{"compound": "orthorhombic NH₄CdBr₃", "space_group": "Pnma", "method": "r2SCAN+rVV10", "number of electrons in occupied 4p states per Br atom": 5.7, "occupied Br 4p band center relative to the valence band maximum [eV]": -1.23}
{"compound": "AgFe2Br8", "space_group": "C2/m", "method": "r2SCAN+U+rVV10", "heat of formation [eV/atom]": -0.50}
{"compound": "triclinic C₃₆H₁₆F₁₀O₂", "space_group": "P1̄", "method": "r2SCAN+rVV10", "⟨q_Bader⟩(C) [e]": 0.22, "⟨q_Bader⟩(H) [e]": 0.08, "⟨q_Bader⟩(O) [e]": -1.15, "⟨q_Bader⟩(F) [e]": -0.68}
{"compound": "orthorhombic La₃Mg₂Sn", "space_group": "Cmmm", "method": "r2SCAN", "average volume per atom [Å³/atom]": 31.2}
{"compound": "triclinic C₂₄H₄₀CoN₂Si₂", "space_group": "P1̄", "method": "HSE06", "max. abs. magnetic moment per Co atom (within atomic spheres) [μB]": 0.89}
{"compound": "CuAu-ordered GaSb₀.₅As₀.₅", "method": "r2SCAN+rVV10", "B/G ratio": 1.60, "vl [km s⁻¹]": 4.61, "shear-wave speed cs [km s⁻¹]": 2.70, "average acoustic velocity [km s⁻¹]": 2.99, "Debye temp. [K]": 303, "minimum lattice thermal conductivity κ_min [W/mK]": 0.64}
{"compound": "Cs3Dy3HfS8", "space_group": "R-3m", "method": "HSE06", "remark": "4f levels left out", "computed bandgap energy [eV]": 2.73}
{"compound": "rhombohedral CrHf₃S₈", "space_group": "R3̄m", "method": "r2SCAN+rVV10", "modulus of rigidity [GPa]": 15.5, "modulus of elasticity in tension [GPa]": 41.1, "Poisson's ratio": 0.33, "crystallographic density Dx [g/cc]": 5.41, "hydrostatic bulk modulus [GPa]": 33.2, "universal anisotropy index A^U": 12}
{"compound": "rhombohedral K₃Bi₃NpS₈", "space_group": "R3̄m", "method": "r2SCAN+rVV10 shifted to the HSE06 gap", "computed offset of the absorption onset above the band gap [eV]": 0.87, "direct-transition absorption onset at α = 10 × 10⁴ cm⁻¹ [eV]": 3.75, "optical absorption coefficient for vertical transitions at a wavelength of 589 nm [per μm]": 0.00, "maximum theoretical PV efficiency for a 0.5-micrometer-thick absorber (direct absorption only) [%]": 2.7}
{"compound": "tetragonal BiSbOS₂", "space_group": "P4/nmm", "method": "r2SCAN shifted to the HSE06 gap with spin–orbit coupling", "refractive index for 589 nm light polarised normal to the c axis": 2.81, "n (E ∥ c, λ = 589 nm)": 3.56}
{"compound": "triclinic C₂₀H₂₂F₄I₂N₄O₂", "space_group": "P1̄", "method": "r2SCAN+rVV10 shifted to the HSE06 gap", "refractive index extrapolated to infinite wavelength": 1.77, "clamped-ion dielectric permittivity ε(∞)": 3.13, "refractive index at a wavelength of 589 nm": 1.81, "optical birefringence (λ → ∞)": 0.314, "birefringence Δn at 589 nm": 0.355, "Abbe number": 24}
{"compound": "monoclinic KCoInCl₆", "space_group": "C2", "method": "HSE06", "computed smallest valence-to-conduction band separation at the same k-point [eV]": 4.50}